DFT-r2SCAN run on amorphous indium gallium zinc oxide with an atomic ratio of In:Ga:Zn = 1:3:2, O atom (bonded to 2 Ga and 1 Zn; 1.82 Å from the defect) at interstitial H (charge +1; as a hydroxyl; nearest metals Ga at 2.4 Å, Zn at 2.6 Å, Ga at 2.7 Å, Ga at 2.9 Å and Zn at 3.0 Å) (remark: not checked against measurements; a learned potential made the glass; without the cell's charged background, about 0.2 eV higher per unit of positive charge; with the core hole its sign may differ) finished: initial-state O 1s core-level shift (CLS) from the mean O binding energy in the defect-free film = 0.49 eV, initial-state O 1s core-level shift (CLS) from the same atom's binding energy in the pristine structure = 0.33 eV